Simulation summary

PBEsol gives tetragonal Cu₃MnNi₂Pd₂ [P4mm, no. 99] (1 + 1 superlattice) a volume of 12.1 Å³/atom.